DFT results

zincblende mercuric selenide, (001) biaxial strain, ε = +3% by PBEsol → energy relative to the unstrained cell 5.582 meV/atom, mean in-plane stress, positive in tension 1.052 GPa
shandite-type Sn2Co3S2, under biaxial strain of +1% in the (0001) plane, other dimensions fixed by MACE-MPA-0 (machine-learned potential) → energy relative to the unstrained cell 2.466 meV/atom, mean in-plane stress, positive in tension 2.448 GPa